Formula; Symmetry; System; Theory; Remark; Result
zinc-blende GaAs; No. 216; defect pair of gallium-site boron and arsenic-site oxygen (B_Ga–O_As), charge +1, Cs symmetry, local vibrational mode: the 3rd highest of 4; r2SCAN; the structure may be metastable in r2SCAN; "fraction of the mode's kinetic energy localized on the defect's O atom 0.51; fraction of the mode's kinetic energy localized on the defect's B atom 0.42; fraction of the mode's kinetic energy on a Ga atom 1.98 Å from the defect's O atom 0.03; angle of the mode eigenvector to a ⟨111⟩ axis at the defect's oxygen atom 10 degrees"
diamond-cubic Ge; Fd-3m; Ga on Ge's site next to interstitial O, at the measured lattice, charge -1, C1 but nearly Cs symmetry, local vibrational mode: the 2nd highest of 2; r2SCAN; -; "fraction of the mode's kinetic energy localized on the defect's O atom 0.60; fraction of the mode's kinetic energy on a Ge atom 1.79 Å from the defect's O atom 0.21; fraction of the mode's kinetic energy on a Ge atom 1.77 Å from the defect's O atom 0.18; angle of the mode eigenvector to a ⟨111⟩ axis at the defect's oxygen atom 18 degrees"
alpha-quartz GeO₂; -; defect pair of oxygen-site nitrogen and hydrogen in an interstitial position (N_O–Hᵢ), charge 0, C1 symmetry, local vibrational mode: the highest of 3, mainly a stretch of N-H; r2SCAN; -; "fraction of the mode's kinetic energy localized on the defect's H atom 0.94; fraction of the mode's kinetic energy localized on the defect's N atom 0.07; vibration angle of the defect's H atom with respect to the c-axis 83 degrees"
4H-SiC; -; defect pair of silicon-site magnesium and antisite silicon on the carbon sublattice (Mg_Si–Si_C), 4H polytype, charge -1, C3v symmetry, local vibrational mode: the 4th highest of 4, mostly of atoms other than the defect's Mg, in a phonon gap; r2SCAN; -; lesser of the fractional contributions to the mode kinetic energy from the 2 Si neighbours 2.62 Å away from the Mg of the defect 0.03
wurtzite GaN; P63mc; Si on Ga's site next to interstitial N, charge +1, Cs symmetry, local vibrational mode: the 8th highest of 11, in a phonon gap; r2SCAN; -; "fraction of the mode's kinetic energy on one N atom 1.76 Å from the defect Si atom 0.03; vibration angle of the defect's N atom with respect to the c-axis 87 degrees"
rhombohedral perovskite LaAlO₃; -; defect pair of oxygen-site nitrogen and lanthanum-site strontium (N_O–Sr_La), charge +2, C1 symmetry, local vibrational mode: the 3rd highest of 3 found about its light atoms; r2SCAN; may lie within the host's longitudinal optical band; "fraction of the mode's kinetic energy localized on the defect's N atom 0.40; fraction of the mode's kinetic energy on one O atom 1.46 Å from the defect N atom 0.14; fraction of the mode's kinetic energy on one Al atom 1.83 Å from the defect N atom 0.11; fraction of the mode's kinetic energy on a nearby O atom 0.07; vibration angle of the defect's N atom with respect to the c-axis 53 degrees"
zinc-blende AlAs; No. 216; defect pair of arsenic-site oxygen and a vacant aluminum site (O_As–Va_Al), charge -2, C3v symmetry, local vibrational mode: the 2nd highest of 4; r2SCAN; may lie within the host's longitudinal optical band; "KE(Al)/KE(mode) for Al at 1.93 Å from defect O (maximum over 3 such atoms) 0.19; KE(Al)/KE(mode) for Al at 1.93 Å from defect O (2nd highest ratio of 3 such atoms) 0.19; fraction of the mode's kinetic energy on an Al atom 1.93 Å from the defect's O (3rd largest fraction among 3 such atoms) 0.18; fraction of the mode's kinetic energy localized on the defect's O atom 0.17"
wurtzite ZnO; -; defect pair of zinc-site aluminum and zinc-site lithium (Al_Zn–Li_Zn), charge 0, Cs symmetry, local vibrational mode: the 5th highest of 10, in a phonon gap; r2SCAN; -; "fraction of the mode's kinetic energy localized on the defect's Li atom 0.56; fractional contribution to the mode's kinetic energy from the larger contributor of 2 oxygen atoms 1.96 Å from the defect's lithium 0.11; fraction of the mode's kinetic energy on an O atom 1.96 Å from the defect's Li (smaller fraction of 2 such atoms) 0.05; fraction of the mode's kinetic energy on one O atom 1.80 Å from the defect Al atom 0.03; vibration angle of the defect's Li atom with respect to the c-axis 9 degrees"
monoclinic Ga₂O₃; -; defect pair of gallium-site silicon and interstitial oxygen (Si_Ga–Oᵢ), charge -1, at a 4-fold site of Ga, C1 symmetry, local vibrational mode: the 2nd highest of 3; r2SCAN; the structure may be metastable in r2SCAN; "modal KE fraction (O neighbor, 2.34 Å from defect O) 0.50; fractional contribution to the mode's kinetic energy from the larger contributor of 2 oxygen atoms 1.71 Å from the defect's silicon 0.15; fraction of the mode's kinetic energy localized on the defect's O atom 0.13; fraction of the mode's kinetic energy localized on the defect's Si atom 0.09; fraction of the mode's kinetic energy on an O atom 1.71 Å from the defect's Si (smaller fraction of 2 such atoms) 0.02"
w-AlN; -; defect pair of aluminum-site calcium and hydrogen in an interstitial position (Ca_Al–Hᵢ), charge +1, C1 symmetry, local vibrational mode: the 3rd highest of 3, a bend or wag of H across its bond to N; r2SCAN; -; "fraction of the mode's kinetic energy localized on the defect's H atom 0.85; fraction of the mode's kinetic energy on one N atom 1.02 Å from the defect H atom 0.03; vibration angle of the defect's H atom with respect to the c-axis 90 degrees"
rutile SnO2; P42/mnm; N on O's site next to interstitial H, charge 0, Cs symmetry, local vibrational mode: the 4th highest of 4, in a phonon gap; r2SCAN; -; "fraction of the mode's kinetic energy localized on the defect's N atom 0.61; fraction of the mode's kinetic energy localized on the defect's H atom 0.04; greater of the fractional contributions to the mode kinetic energy from the 2 Sn neighbours 2.11 Å away from the N of the defect 0.03; lesser of the fractional contributions to the mode kinetic energy from the 2 Sn neighbours 2.11 Å away from the N of the defect 0.03; fraction of the mode's kinetic energy on a Sn atom 2.10 Å from the defect's N atom 0.02; vibration angle of the defect's N atom with respect to the c-axis 90 degrees"
hexagonal La2O3; P-3m1; Al on La's site next to interstitial H, charge -1, Cs symmetry, local vibrational mode: the 7th highest of 7, mainly a stretch of O-Al; r2SCAN; -; "fraction of the mode's kinetic energy localized on the defect's Al atom 0.34; fraction of the mode's kinetic energy on one O atom 1.81 Å from the defect Al atom 0.31; fractional contribution to the mode's kinetic energy from the larger contributor of 2 oxygen atoms 1.79 Å from the defect's aluminum 0.07; fraction of the mode's kinetic energy on an O atom 1.79 Å from the defect's Al (smaller fraction of 2 such atoms) 0.07; fraction of the mode's kinetic energy on one O atom 1.78 Å from the defect Al atom 0.06; vibration angle of the defect's Al atom with respect to the c-axis 1 degrees"
theta-Al₂O₃; No. 12; defect pair of oxygen-site nitrogen and a vacant aluminum site (N_O–Va_Al), charge 0, at a 3-fold site of O, Cs symmetry, local vibrational mode: the only one, mainly a stretch of O-N; r2SCAN; -; "fraction of the mode's kinetic energy localized on the defect's N atom 0.54; fraction of the mode's kinetic energy on one O atom 1.28 Å from the defect N atom 0.45"
3C-GaP; -; interstitial phosphorus (Pᵢ), charge -1, C2 symmetry, local vibrational mode: the 2nd highest of 4 found about its light atoms; r2SCAN; -; "fractional contribution to the mode kinetic energy from one P neighbor 2.12 Å from the defect's P 0.34; fraction of the mode's kinetic energy localized on the defect's P atom 0.32; squared amplitude of the normalized mass-weighted eigenvector on a nearby Ga atom (larger value of 2 such atoms) 0.06; fraction of the mode's kinetic energy on a Ga atom 2.24 Å from the defect's P atom 0.06; squared amplitude of the normalized mass-weighted eigenvector on a nearby Ga atom (smaller value of 2 such atoms) 0.04; fraction of the mode's kinetic energy on a Ga atom 2.29 Å from the defect's P atom 0.04"
HfZrO₄; No. 7; oxygen-site carbon (C_O), polar orthorhombic phase, Hf and Zr in alternate (001) planes, charge +3, at a 4-fold site of O, C1 symmetry, local vibrational mode: the 2nd highest of 2, an asymmetric O-C-O stretch; r2SCAN; -; "fraction of the mode's kinetic energy localized on the defect's C atom 0.66; fraction of the mode's kinetic energy on one O atom 1.40 Å from the defect C atom 0.17; fraction of the mode's kinetic energy on one O atom 1.39 Å from the defect C atom 0.14"